The O–Zr complex (O_i–Zr_Si) in low quartz (silica) (charge +1, spin 1/2, about C1 symmetry, nucleus: Si with 4 O at 1.59 to 1.71 Å, 2.52 Å from the atom with the most spin) was studied in PBEsol on HSE06 geometries (remark: the isotropic part lacks core polarization), where its ²⁹Si isotropic hyperfine coupling constant equals 8.21 MHz and its ²⁹Si anisotropic hyperfine parameter b (with A∥ = a + 2b) equals -1.56 MHz.
Within DD-PBE0 on HSE06 geometries, Sn on Si's site next to interstitial Co in diamond cubic Si (Fd-3m) (charge +1, spin 1, about C2v symmetry, nucleus: Si with 4 Si at 2.36 to 2.39 Å and 1 Co at 2.70 Å, 2.7 Å from the atom with the most spin) (remark: the isotropic part lacks core polarization) is found to have a ²⁹Si isotropic hyperfine coupling constant of -5.97 MHz and a ²⁹Si anisotropic hyperfine parameter b (with A∥ = a + 2b) of 0.87 MHz.
Mn on Si's site in zinc-blende SiGe (F-43m) (an ordered alloy, charge 0, spin 3/2, about C3v symmetry, nucleus: Si with 4 Ge at 2.40 to 2.41 Å, 3.92 Å from the atom with the most spin, mean of 6 alike) was studied in r²SCAN on HSE06 geometries (remark: may be spin-contaminated; sensitive to the k-mesh; the isotropic part lacks core polarization), where its ²⁹Si isotropic hyperfine coupling constant equals -3.55 MHz and its ²⁹Si anisotropic hyperfine parameter b (with A∥ = a + 2b) equals 0.49 MHz.
Within HSE06, the complex formed by vanadium substituting for Si and Sc substituting for Si in 4H-silicon carbide (P6_3mc, No. 186) (4H polytype, charge -1, spin 1/2, on the quasi-cubic site of Si and the quasi-cubic site of Si, about C1 symmetry, nucleus: Si with 4 C at 1.83 to 1.90 Å, 3.15 Å from the atom with the most spin) (remark: the isotropic part lacks core polarization) is found to have a ²⁹Si isotropic hyperfine coupling constant of -24.3 MHz and a ²⁹Si anisotropic hyperfine parameter b (with A∥ = a + 2b) of -1.34 MHz.